KYP4O12 (potassium yttrium polyphosphate) (C2/c, monoclinic) by r²SCAN with spin–orbit coupling → valence-band spin splitting 0.00 meV, valence-band spin-splitting strength αv 0.00 eV Å, magnitude of the conduction-band spin splitting 0.00 meV, conduction band spin splitting parameter αc 0.00 eV Å
Sr2SiO4 (distrontium silicate) (P2_1/m, monoclinic) by r²SCAN with spin–orbit coupling → valence-band spin splitting 0.00 meV, valence-band spin-splitting strength αv 0.00 eV Å, magnitude of the conduction-band spin splitting 0.00 meV, conduction band spin splitting parameter αc 0.00 eV Å
δ-diyttrium trisulfide by r²SCAN with spin–orbit coupling → valence-band spin splitting 0.00 meV, valence-band spin-splitting strength αv 0.00 eV Å, magnitude of the conduction-band spin splitting 0.00 meV, conduction band spin splitting parameter αc 0.00 eV Å
InRbS4Sc2 (P-6m2, hexagonal) by r²SCAN with spin–orbit coupling → valence-band spin splitting 0.00 meV, magnitude of the conduction-band spin splitting 0.00 meV, conduction band spin splitting parameter αc 0.07 eV Å
AuCN (gold monocyanide) (P6mm, hexagonal) by r²SCAN with spin–orbit coupling → valence-band spin splitting 5 meV, valence-band spin-splitting strength αv 0.31 eV Å, magnitude of the conduction-band spin splitting 32 meV, conduction band spin splitting parameter αc 1.1 eV Å
Tl2ScInF6 (R-3) by r²SCAN with spin–orbit coupling → valence-band spin splitting 0.00 meV, valence-band spin-splitting strength αv 0.00 eV Å, magnitude of the conduction-band spin splitting 0.00 meV, conduction band spin splitting parameter αc 0.00 eV Å
KLiSO4 (potassium lithium sulphate) (Pna2_1, orthorhombic) by r²SCAN with spin–orbit coupling → valence-band spin splitting 0.00 meV, magnitude of the conduction-band spin splitting 0.00 meV
Ta2W2O11 (R-3m) by r²SCAN with spin–orbit coupling → valence-band spin splitting 0.00 meV, valence-band spin-splitting strength αv 0.00 eV Å, magnitude of the conduction-band spin splitting 0.00 meV, conduction band spin splitting parameter αc 0.00 eV Å
Mg3(BO3)2 (trimagnesium diborate) (R-3c, rhombohedral) by r²SCAN with spin–orbit coupling → valence-band spin splitting 0.00 meV, valence-band spin-splitting strength αv 0.00 eV Å, magnitude of the conduction-band spin splitting 0.00 meV, conduction band spin splitting parameter αc 0.00 eV Å
F8K3Pa (I4/mmm, tetragonal) by r²SCAN with spin–orbit coupling → valence-band spin splitting 0.00 meV, valence-band spin-splitting strength αv 0.00 eV Å, magnitude of the conduction-band spin splitting 0.00 meV, conduction band spin splitting parameter αc 0.00 eV Å
AsCaP (Cc, monoclinic) by r²SCAN with spin–orbit coupling → valence-band spin splitting 8 meV, magnitude of the conduction-band spin splitting 6 meV
InGaF4 (C2/c) by r²SCAN with spin–orbit coupling → valence-band spin splitting 0.00 meV, valence-band spin-splitting strength αv 0.00 eV Å, magnitude of the conduction-band spin splitting 0.00 meV, conduction band spin splitting parameter αc 0.00 eV Å